Computed values

a-InGaZnO (In:Ga:Zn = 1:1:2), hydroxyl's O at interstitial H (charge +1) / LAK with a full core hole on r2SCAN geometries (remark: such values missed their lab check; a learned potential made the glass; some sites include a lasting rearrangement of the glass) / site-averaged oxygen K-edge X-ray absorption onset for the 3 atoms bound to 1 indium and 2 zinc (taken at 0.25 Mb after 1 eV broadening and calibration to the experimental peak of ZnO): 533.57 eV / O K-edge XAS centroid (528–548 eV, 1 eV broadening, calibrated to the measured ZnO peak, averaged over 16 sites): 539.29 eV / center of gravity of the O K-edge absorption spectrum between 528 and 548 eV (broadened by 1 eV, calibrated against the measured peak of ZnO, lowest of 16 sites): 539.02 eV / centre of gravity of the oxygen K-edge X-ray absorption from 528 to 548 eV, with 1 eV broadening and the energy scale set by the measured ZnO peak, largest of 16 site values: 539.69 eV / O K-edge centroid scatter (1σ, 16 sites): 0.21 eV / center of gravity of the O K-edge absorption between 528 and 548 eV, averaged over the 3 sites with 1 Ga and 1 Zn nearest neighbors (1 eV broadening, calibrated against the experimental ZnO peak): 539.34 eV
(0001) face of ruthenium with 25% of its hcp hollows filled by oxygen in a 2×2 superstructure, N atom (bonded to 2 C and Zr; one of 2 alike) of intact adsorbed Zr(NMe2)4, surface coverage 0.99 nm⁻² / r2SCAN ΔSCF on r2SCAN+rVV10 geometries (remark: not checked against measurements; the hole is probably overscreened in this small cell) / N 1s binding energy plus the adsorbate-free surface's work function, minus the 1s binding energy of N bonded to 2 C and Zr in gas-phase Zr(NMe2)4: 0.00 eV / final-state (screening) part of the N 1s shift (relative to N bonded to 2 C and Zr in gaseous Zr(NMe2)4, after adding the adsorbate-free surface's work function): -1.64 eV
amorphous In-Zn oxide (In:Zn = 1:3), O atom (neighbours Zn at 1.95 Å (which has 4 O), Zn at 2.01 Å (4 O), Zn at 2.01 Å (3 O), In at 2.08 Å (5 O); 2.77 Å from the defect) at an O vacancy (charge 0; the missing O was bonded to 1 In and 3 Zn; nearest metals Zn at 1.6 Å, Zn at 1.8 Å, In at 1.9 Å, Zn at 3.1 Å and Zn at 3.2 Å) / LAK ΔSCF on r2SCAN geometries (remark: not checked against measurements; a learned potential made the glass; it may ionize in a larger cell) / O 1s core-level shift (CLS) from the mean O binding energy in the pristine film: 0.00 eV
amorphous oxide of In and Zn in the atomic ratio 1:1, O atom (bonded to 3 In and 1 Zn; 2.91 Å from the defect) at an O vacancy (charge 0; the missing O was bonded to 2 In and 1 Zn; nearest metals In at 1.7 Å, Zn at 2.0 Å, In at 2.2 Å, In at 3.1 Å and Zn at 3.8 Å) / DFT-r2SCAN (remark: such values missed their lab check; a learned potential made the glass) / NQCC C_Q for ¹⁷O: 1.65 MHz / asymmetry ηQ of the quadrupole coupling tensor: 0.66
process e⁻ + Si2H5 → SiH2⁻ + SiH3 (DEA, gas phase) / r2SCAN-D4//ωB97X-D3(BJ) (remark: not checked against measurements) / thermodynamic threshold (T = 0 K): 1.27 eV
Zn and Nb co-doped wurtzite GaN (25% and 12.5% of cation sites, respectively), stress-free, single Ga30Zn12Nb6N48 special quasirandom structure, collective polarization reversal through the hexagonal-BN-like intermediate / r2SCAN+rVV10 / average anion displacement relative to the cations: 1.267 Å / effective anion charge averaged over the switching path: -2.99 e
a-TiO2 slab with 4.1 surface OH per nm², HfCl4 adsorbed on a full inhibitor layer of pyridine (bound by pyridine + H* → C5H6N*; 1.4 per nm²), supercell area of 1.46 nm² / r2SCAN+rVV10 (remark: one patch of a glass that a learned potential made; the reference layer relaxed to a lower form) / closest approach of the molecule's Cl to any surface H atom: 2.52 Å / closest approach of the molecule's Cl to any surface Ti atom: 2.90 Å / closest approach of the molecule's Hf to any surface O atom: 2.06 Å / h(Hf) of the precursor above the uppermost heavy atom of the unperturbed layer: -0.2 Å / Bader net charge of the adsorbate: -0.12 e
gas-phase dissociative ionization e⁻ + In(NMe3) → In⁺ + NMe3 + 2 e⁻ / r2SCAN-D4//ωB97X-D3(BJ) (remark: not checked against measurements) / thermodynamic threshold (T = 0 K): 6.35 eV
GaInO4Zn (space group R3m), Ir at the In position (Ir_In) / r2SCAN with HSE06 band edges (remark: spin-orbit coupling matters here, and is left out; less sure for a partly filled d or f shell; the carriers may be the host's own; a charge may not be stable; the host's gap may be too narrow) / (2+/3+) triple donor level above the valence band: 0.34 eV / (2+/3+) triple donor level below the conduction band: 2.69 eV
H adsorbed on Mo/Si-terminated A15 Mo3Si(100) (one atom per surface cell), in-plane cell area 95 Å² / LAK + Boltzmann transport (remark: the same calculation in r2SCAN missed its lab check on pure metals) / complement of the specularity parameter, 1 - p (0 for specular scattering): 0.292 / Δρ·d per surface, thick-film limit, averaged over current directions: 5.88 μΩ cm nm / surface-scattering resistivity × thickness per surface of a thick film, for transport along the more conductive of two perpendicular surface axes: 5.87 μΩ cm nm / resistivity increase times film thickness per surface in the thick-film limit, for current along the more resistive of two perpendicular surface axes: 5.89 μΩ cm nm / diffuse scattering cross section per defect: 18.3 Å² / Δ(ρt) relative to the clean surface, per defect per nm²: 3.69 μΩ cm nm
pair of C11b MoSi2(110) leads with 11.3 × 10¹⁴ atoms cm⁻² of Cl between them, stack order bottom → top, close-packed rows ∥ / r2SCAN + Landauer transport (remark: this method missed its lab check on sharp joins of pure metals; an idealized interface; sensitive to the cell, as the crystal has few channels) / areal resistance: 131 fΩ m² / average electron reflection coefficient: 93.7 % / areal Landauer conductance: 0.007129 ×10¹⁵ S/m²
isolated neutral Si–Ar diatomic system, lowest-energy electronic solution found, classical scattering integral over the repulsive part of the pair potential, energy as ECM / scalar-relativistic CCSD(T) (remark: not checked against measurements) / diffusion cross-section Q⁽¹⁾ at E = 100 eV: 3.36 Å² / diffusion cross-section Q⁽¹⁾ at E = 300 eV: 1.77 Å² / diffusion cross-section Q⁽¹⁾ at E = 1000 eV: 0.766 Å² / diffusion cross-section Q⁽¹⁾ at E = 3000 eV: 0.323 Å²
CCHCH2O* dissociation to CCHCHO* + H* at the (0001) surface of cobalt / RPBE//rev-vdW-DF2 / forward activation barrier from the adsorbed reactant: 0.89 eV
gas-phase dissociative ionization e⁻ + ZnCl(hmds) → Zn(hmds) + Cl⁺ + 2 e⁻, hmds: bis(trimethylsilyl)amido / B2GP-PLYP-D3(BJ)//ωB97X-D3(BJ) (remark: not checked against measurements) / thermodynamic threshold (T = 0 K): 17.45 eV
interstitial H near the interface of amorphous HfO2 on amorphous SiO2, 4.0 Å into the amorphous SiO2 from interface 2, bonded to 1 O at charge +1, bonded to 1 Si at charge -1 / DFT-HSE06 (remark: one site in one model; a metastable level; includes a wider rearrangement of the stack; its depth differs with its charge; this method missed its lab check; includes rebonding) / ΔQ (0/-1): 21.0 amu^½ Å
AuAl2 (space group Fm-3m), 0.2 at.% excess Al / r2SCAN + transition-state theory with r2SCAN vibrations (remark: this method missed its lab check on diffusion in compounds; a lower path may exist) / diffusion activation energy Q at 300 °C for net transport of entire formula units (not tracer diffusion): 2.72 eV / log10 D of whole formula units (D in cm²/s, net transport, not tracer) at 100 °C: -38.6 / log10 D of whole formula units (D in cm²/s, net transport, not tracer) at 300 °C: -25.7 / log10 D of whole formula units (D in cm²/s, net transport, not tracer) at 400 °C: -22.2 / pre-exponential factor of the net-transport (non-tracer) diffusion coefficient of whole formula units: 0.02 cm²/s / Va of Df.u. (net-transport diffusivity of whole formula units, not tracer): 0.56 atomic volumes
the reaction SiIN(C(CH3)(NCH3))(CH3)* → SiN(C(CH3)(NCH3))(CH3)* + I* on Ni/Si-terminated NiSi(111) / harmonic transition-state theory on r2SCAN+rVV10//rev-vdW-DF2 (remark: the same calculation in rev-vdW-DF2 missed its lab check on barriers; the surface itself rearranges) / 200 °C forward rate constant, log10(k/s⁻¹): 10.4 / 300 °C forward rate constant, log10(k/s⁻¹): 10.7 / 400 °C forward rate constant, log10(k/s⁻¹): 11.0 / log10(k_rev/s⁻¹) at 300 °C, per site at unit coverages: 1.1
OSG (SiCOH) with two methyl groups per three Si atoms (modeled as Si27C18O45H54), reaction Si-CH3 + HF → Si-F + CH4 of one molecule with one Si-CH3 bond, one bond chosen as representative, 1.83 Å long, coordination 3 O + 1 C at the attacked Si and 3 H + 1 Si at the leaving C, angles to the bond at that C 110°, 110°, 113° / PBE0-D3(BJ) on r2SCAN+rVV10 geometries (remark: the same calculation in r2SCAN+rVV10 missed its lab check on reaction energies; the glass is a bond-switching model) / reaction energy ΔE (from the isolated molecule and bare glass, byproduct released as gas, negative if favorable): -1.40 eV
CoCl2(10-14), reaction Co* + DME(g) → Co(DME)* (DME = 1,2-dimethoxyethane) at a top Co atom (originally bonded to 5 Cl), 1.49 nm² cell / rev-vdW-DF2//r2SCAN+rVV10 (remark: not checked against measurements) / ΔE of ligand uptake: -0.83 eV
clean w-ZnO(10-10), reaction Hf(NMe2)4 → Hf(NMe2)3* + NMe2* (dissociative adsorption), surface supercell of 1.34 nm² / RPBE//r2SCAN+rVV10 (remark: not checked against measurements) / pre-reaction adsorption energy, negative when bound: -0.39 eV / ΔE_rxn from the separated reactants to the product: -0.64 eV
gaseous MoCl(NMe2), name: chloro(dimethylamido)molybdenum / B2GP-PLYP-D3(BJ)//ωB97X-D3(BJ) (remark: not checked against measurements) / adiabatic ionization potential: 6.87 eV
acid hydrolysis of the Si–N bond in the SiCN cluster model Si(CH3)2(NH2)-NHSiH3 by aqueous H3O⁺, associative pathway, 3 additional explicit waters, etchant concentration 1 mol/L / PBE0-D3(BJ)/SMD//B3LYP-D4 (remark: this method missed its lab check) / Gibbs energy change ΔG for forming the prereaction complex from the separated reactants at 25 °C: -30.3 kJ mol⁻¹ / first transition-state Gibbs energy referenced to infinitely separated reactants (silicon–oxygen bond formation and 2 hydrogen transfers, 25 °C): 17.4 kJ mol⁻¹ / ΔG for forming the first intermediate, an adduct, from the separate reactants at 25 °C: 8.4 kJ mol⁻¹ / ΔG(separated reactants → TS2) at 25 °C (H transfer): 9.3 kJ mol⁻¹ / Gibbs free energy of the second intermediate (adduct) relative to the separated reactants at 25 °C: -39.3 kJ mol⁻¹ / free energy at 25 °C of the third activated complex (cleavage of the Si-N bond) with the separated reactants taken as zero: -26.8 kJ mol⁻¹
B substituting for Si at the coincidence interface of C54 TiSi2(001) with Ti-terminated TiN(111), one solute per 1.38 nm² of interface, 7:19 surface-cell match, rotation angle 4.2°, TiN under -3.1% and -3.6% in-plane strain, a shortest, c longest / DFT-r2SCAN (remark: not checked against measurements; an idealized interface, with no sites tried inside the TiN; the host has moments that may be an artifact; the interface was relaxed in a higher electronic state; the conductor would break within itself first) / ΔEFS of a substitutional solute, bulk TiSi2 site to TiSi2 fracture surface (negative if bound): -2.00 eV
polar orthorhombic HfO2 (space group Pca21), Au at the Hf position (Au_Hf) / DFT-HSE06 / highest stable charge state: 1 e / minimum stable charge state: -3 e